Within r²SCAN, the 193Ir Mössbauer spectrum of BaIrGe2 [Cmcm] is found to have a quadrupole splitting (QS) at the Ir site of 2.58 mm/s, a principal EFG component Vzz at the Ir site of 16.1 ×10²¹ V/m² and an iridium electric field gradient (EFG) asymmetry parameter of 0.51.

Within r²SCAN, the 197Au Mössbauer spectrum of Y5Cu2Au [I4/mcm] is found to have a quadrupole splitting (QS) at the Au site of -0.50 mm/s, a principal EFG component Vzz at the Au site of -4.67 ×10²¹ V/m² and a gold electric field gradient (EFG) asymmetry parameter of 0.00.

Within r2SCAN+rVV10, the Mössbauer signal from 197Au nuclei in trigonal Au3FrS2 [P-3m1, #164] is found to have a quadrupole splitting (QS) at the Au site of -5.17 mm/s, a principal EFG component Vzz at the Au site of -48.5 ×10²¹ V/m² and a gold electric field gradient (EFG) asymmetry parameter of 0.14.

The Mössbauer signal from 193Ir nuclei in hexagonal Al3CoIr2Zr3 [P-62m, #189] was studied in r²SCAN, where its quadrupole splitting (QS) at the Ir site equals 6.34 mm/s, its principal EFG component Vzz at the Ir site equals 41.1 ×10²¹ V/m² and its iridium electric field gradient (EFG) asymmetry parameter equals 0.00.

The 197Au Mössbauer spectrum of Au2In3Ga [P-4m2] was studied in r²SCAN, where its quadrupole splitting (QS) at the Au site equals -0.06 mm/s.

Within r²SCAN, the Mössbauer signal from 197Au nuclei in orthorhombic Au2PtZn6 [Fmmm, #69] is found to have a quadrupole splitting (QS) at the Au site of -1.58 mm/s, a principal EFG component Vzz at the Au site of -14.9 ×10²¹ V/m² and a gold electric field gradient (EFG) asymmetry parameter of 0.14.

The Mössbauer signal from 197Au nuclei in orthorhombic AuLa3O [Pnma, #62] was studied in r2SCAN+rVV10, where its quadrupole splitting (QS) at the Au site equals 2.13 mm/s, its principal EFG component Vzz at the Au site equals 18.9 ×10²¹ V/m² and its gold electric field gradient (EFG) asymmetry parameter equals 0.63.

Within r²SCAN, the 197Au Mössbauer spectrum of SrAuAl [P63/mmc] is found to have a quadrupole splitting (QS) at the Au site of 2.89 mm/s, a principal EFG component Vzz at the Au site of 27.2 ×10²¹ V/m² and a gold electric field gradient (EFG) asymmetry parameter of 0.00.

The Mössbauer signal from 193Ir nuclei in tetragonal GaIr2Nb2Sb [I-42d, #122] was studied in r²SCAN, where its quadrupole splitting (QS) at the Ir site equals -1.84 mm/s, its principal EFG component Vzz at the Ir site equals -10.6 ×10²¹ V/m² and its iridium electric field gradient (EFG) asymmetry parameter equals 0.90.

The Mössbauer signal from 193Ir nuclei in tetragonal IrPt [P4/nmm, #129] was studied in r²SCAN, where its quadrupole splitting (QS) at the Ir site equals -0.35 mm/s, its principal EFG component Vzz at the Ir site equals -2.25 ×10²¹ V/m² and its iridium electric field gradient (EFG) asymmetry parameter equals 0.00.

Within r²SCAN, the 193Ir Mössbauer spectrum of Sc2Ir3Ga [P63/mmc] is found to have a quadrupole splitting (QS) at the Ir site of -4.85 mm/s, a principal EFG component Vzz at the Ir site of -28.8 ×10²¹ V/m² and an iridium electric field gradient (EFG) asymmetry parameter of 0.77.

Within r²SCAN, the Mössbauer signal from 197Au nuclei in tetragonal AuInLaZn2 [I-4m2, #119] is found to have a quadrupole splitting (QS) at the Au site of -1.01 mm/s, a principal EFG component Vzz at the Au site of -9.49 ×10²¹ V/m² and a gold electric field gradient (EFG) asymmetry parameter of 0.00.

Within r²SCAN, the Mössbauer signal from 197Au nuclei in tetragonal Al2AuCuS4 [I-42m, #121] is found to have a quadrupole splitting (QS) at the Au site of -0.71 mm/s, a principal EFG component Vzz at the Au site of -6.65 ×10²¹ V/m² and a gold electric field gradient (EFG) asymmetry parameter of 0.00.

Within r²SCAN, the 193Ir Mössbauer spectrum of Ta6Mo5Ir [Immm] is found to have a quadrupole splitting (QS) at the Ir site of 0.41 mm/s, a principal EFG component Vzz at the Ir site of 2.68 ×10²¹ V/m² and an iridium electric field gradient (EFG) asymmetry parameter of 0.03.

Within r²SCAN, the Mössbauer signal from 193Ir nuclei in orthorhombic Be2Ir [Cmcm, #63] is found to have a quadrupole splitting (QS) at the Ir site of 2.52 mm/s, a principal EFG component Vzz at the Ir site of 14.4 ×10²¹ V/m² and an iridium electric field gradient (EFG) asymmetry parameter of 0.93.

Within r²SCAN, the 193Ir Mössbauer spectrum of CaIr3B2 [P6/mmm] is found to have a quadrupole splitting (QS) at the Ir site of 1.11 mm/s, a principal EFG component Vzz at the Ir site of 7.02 ×10²¹ V/m² and an iridium electric field gradient (EFG) asymmetry parameter of 0.39.